Computed values

Zr2Al3, (110) film, about 9 Å thick ({210} on the underlying cubic axes), with Sn for the outermost Al / PBEsol / work function: 3.76 eV
6H-BaFeO$_3$, $\mathrm{Se_{Fe}}$ (site 1 of 2), substituted fraction x = 1/6 / PBEsol+DMFT / largest lasting moment of a d shell in the paramagnet: 4.492 μB / largest instantaneous moment of a d shell: 4.546 μB
Nb6Mo5Ge in C2/m, W substituting for Mo (site 3 of 3), 1 in 10 / PBEsol / substitution energy: 0.22 eV
La2Ni3AuAs4 in P-4m2, neutral Au vacancy, 40-atom cell / r2SCAN / density of states within about 0.4 eV of the Fermi level: 0.438 states/eV per atom
AlNi$_2$V in P4/mmm, No. 123, (110) slab, 9.3 Å thick layer / LDA (remark: doubtful: it includes the strain energy of another functional's geometry) / surface energy: 2.32 J/m²
WVS3Te in P3m1, As substituting for S (site 5 of 6), 1 in 18 / r2SCAN+D3(BJ) / density of states within about 0.4 eV of the Fermi level: 0.241 states/eV per atom / spin polarisation near the Fermi level: -33.36 % / net spin moment of the cell: 4.17 μB / largest spin moment on one atom: 0.918 μB
Al$_2$NbNi in P4/mmm, No. 123, $\mathrm{Cd_{Al}}$, substituted fraction x = 1/16 / r2SCAN / density of states within about 0.4 eV of the Fermi level: 0.394 states/eV per atom
CoPt3Cu2 in Pmm2, (110) surface, 6.5 Å film / PET-OMat-S (machine-learned potential) / surface energy: 1.56 J/m²